crystal & space group & theory & remark & result \\
\hline
I41/amd Sn(100) on Pmmn TaNi3(100) & - & r2SCAN+rVV10 & - & work of separation 2.73 J/m²; shortest distance across 2.51 Å; contact potential -0.841 eV \\
R3m InSe(0001) on I41/amd YVO4(100) & - & r2SCAN+rVV10 with HSE06 band edges & - & valence offset (film less substrate) 2.99 eV; conduction offset (film less substrate) -0.335 eV \\
monolayer calcium iodide stacked on monolayer PtSTe & - & HSE06 with r2SCAN's spin-orbit shift & - & theoretical lower sheet's gap 1.23 eV; theoretical upper sheet's gap 4.65 eV \\
tetragonal thallium indium diselenide (110) covered by antifluorite sodium oxide (111) & - & r2SCAN+rVV10 & - & work of separation 0.362 J/m²; shortest distance across 2.37 Å; interface dipole -1.62 eV \\
monoclinic titanium trisulfide (001)/rhombohedral SrZrN2 (10-14) heterostructure & - & r2SCAN+rVV10 with HSE06 band edges & - & valence offset (film less substrate) -0.690 eV; conduction offset (film less substrate) -0.751 eV \\
P63/mmc MoTe2(0001) on Fd-3m ZnGa2O4(111) & - & r2SCAN+rVV10 with HSE06 band edges & - & valence offset (film less substrate) 0.792 eV; conduction offset (film less substrate) -2.42 eV \\
Al0.125Ga0.875N/Al0.8125Ga0.1875N on Al0.125Ga0.875N(0001) & - & HSE06 with spin–orbit coupling & - & electron barrier from the first layer into the second 0.873 eV; theoretical first layer's gap 3.49 eV; theoretical second layer's gap 4.73 eV \\
rhombohedral germanium telluride (11-20)/chalcopyrite silver aluminum telluride (101) heterostructure & - & r2SCAN+rVV10 with HSE06 band edges & - & valence offset (film less substrate) 0.633 eV; conduction offset (film less substrate) -0.624 eV \\
orthorhombic Ag2GeS3 (100) covered by α-Al (110) & - & r2SCAN+rVV10 & - & shortest distance across 2.25 Å; interface dipole -0.675 eV \\
α-Ge3N4 (10-10) covered by hexagonal indium nitride (11-20) & - & r2SCAN+rVV10 & - & work of separation 1.96 J/m²; shortest distance across 1.82 Å; interface dipole -0.944 eV \\
P4132 Nb3Al2C(100) on P-6m2 WC(10-10) & - & r2SCAN+rVV10 & - & work of separation 3.96 J/m²; shortest distance across 1.51 Å; contact potential -1.40 eV \\
Hf3Ni gate electrode on amorphous hafnium silicate & - & r2SCAN with HSE06 band edges & a learned potential made the glass; doubtful & hole barrier 4.77 eV \\
orthorhombic silver sulfate (001) covered by face-centered cubic lead (111) & - & r2SCAN+rVV10 & - & shortest distance across 2.58 Å; interface dipole -1.16 eV \\
orthorhombic SrCaSi (001)/tetragonal tin dioxide (100) heterostructure & - & r2SCAN+rVV10 with HSE06 band edges & - & valence offset (film less substrate) 3.42 eV; conduction offset (film less substrate) 1.41 eV \\
Fm-3m MgS(100) on Pnma YCrO3(100), fit 2 & - & r2SCAN+rVV10 with HSE06 band edges & - & valence offset (film less substrate) 0.707 eV; conduction offset (film less substrate) 0.109 eV \\
tetragonal tin dioxide (100) covered by rhombohedral thallium bismuth telluride (10-14) & - & r2SCAN+rVV10 & - & work of separation 0.775 J/m²; shortest distance across 2.29 Å; interface dipole -1.76 eV \\
Fm-3m Ag(111) on R-3m Ba3Nb2O8(0001), fit 2 & - & r2SCAN+rVV10 with HSE06 band edges & this method failed a lab check: a barrier's change between two metals on one substrate & electron barrier 2.95 eV; hole barrier 3.24 eV \\
cubic aluminum arsenide (110) covered by cubic V3Sb (110) & - & r2SCAN+rVV10 & this method failed a lab check: work of separation & work of separation 3.47 J/m² \\
hexagonal BaAgSb (11-20)/tetragonal germanium dioxide (100) heterostructure & - & r2SCAN+rVV10 with HSE06 band edges & - & valence offset (film less substrate) 3.93 eV; conduction offset (film less substrate) 0.535 eV \\
I4/mmm BaO2(001) on I-4 Cu2ZnSnS4(001), fit 2 & - & r2SCAN+rVV10 & - & work of separation 0.652 J/m²; shortest distance across 2.00 Å; interface dipole -1.43 eV \\
gallium phosphide (110)/calcium interface & - & DFT (r2SCAN) & - & interface energy -2.66 J/m² \\
P-6m2 LiPd(10-11) on Cmce KO(111) & - & r2SCAN+rVV10 with HSE06 band edges & this method failed a lab check: a barrier's change between two metals on one substrate & electron barrier 2.95 eV; hole barrier 1.29 eV \\
Ba1 N2 Zr1 & P4/nmm & an optimally tuned hybrid (PBE-based) & - & tuned share of exact exchange at short range 14.8 %; spread of the Wannier function that it's tuned on 2.66 Å² \\
Im-3m K(110) on Fd-3m LaPt2(110) & - & r2SCAN+rVV10 & - & work of separation 0.947 J/m²; shortest distance across 3.23 Å; contact potential -1.03 eV \\
cubic MgAg (100) covered by D88 pentatitanium trisilicide (10-10) & - & r2SCAN+rVV10 & - & work of separation 2.97 J/m²; shortest distance across 2.49 Å; contact potential -0.148 eV \\
I4/mcm W5Si3(110) on Fm-3m Cu(111) & - & r2SCAN+rVV10 & - & work of separation 3.80 J/m²; shortest distance across 2.35 Å; contact potential -0.227 eV \\
Fm-3m Pd(111) on R-3c Al2O3(0001) & - & r2SCAN+rVV10 & - & shortest distance across 2.47 Å; interface dipole 0.642 eV \\
P4/nmm LaCuOSe(102) on F-43m GaAs(100), fit 2 & - & r2SCAN+rVV10 with HSE06 band edges & - & valence offset (film less substrate) -0.656 eV; conduction offset (film less substrate) 0.662 eV \\
β-Ga2O3/β-Al0.25In0.5Ga1.25O3 interface, coherently strained to (010)-oriented β-Al0.5In0.5GaO3 & - & a dielectric-dependent hybrid with spin–orbit coupling & - & electron barrier from the first layer into the second -0.180 eV; theoretical first layer's gap 4.80 eV; theoretical second layer's gap 4.56 eV \\
I4/mmm TaNi2(112) on Fm-3m CaTe(100) & - & r2SCAN+rVV10 & - & shortest distance across 2.52 Å; interface dipole 1.17 eV \\
Al1 Au2 Sc1 & Fm-3m & DFT (r2SCAN) & - & shear modulus 22 GPa; Young's modulus 64 GPa \\
tetragonal Ca4As2O (001) covered by trigonal Ho2O2Se (0001) & - & r2SCAN+rVV10 & - & work of separation 0.856 J/m²; shortest distance across 2.28 Å; interface dipole 0.0732 eV \\